Crystal & Space group & System & Functional & Remark & Substitution energy [eV] \\
\hline
Sc2TiRh5B2 & P4/mbm & Se substituting for B, 1 in 8 & vdW-DF & doubtful: it includes the strain energy of another functional's geometry & 2.27 \\
monoclinic Cd$_{3}$SbClI$_{2}$ & Pm & bromine substituting for iodine (2-fold site), 1-in-8 replacement & GGA-PBEsol & - & -0.28 \\
triclinic Hf$_{5}$Ti$_{2}$C$_{7}$ & P-1 & boron substituting for carbon (site 2 of 4), 1-in-14 replacement & r²SCAN & - & 1.51 \\
1T-TiS$_{2}$ & - & yttrium substituting for titanium, 1-in-9 replacement & r2SCAN-L & doubtful: it includes the strain energy of another functional's geometry & -0.03 \\